formula	symmetry	case	theory	largest persistent d-electron local moment in the paramagnet [μ_B]	largest instantaneous d-electron local moment [μ_B]
T′-phase La2CuO4	-	-	PBEsol+DMFT	0.166	0.743
Heusler Co2MnGa	Fm-3m	-	PBEsol+DMFT	3.290	3.502
rock-salt HfN	Fm-3m	Mn substituting for Hf, 3.7% Mn	PBEsol+DMFT	4.546	4.600
tetragonal HgCoC4N4Se4	I-4	C-site B, 25% B	PBEsol+DMFT	3.580	3.639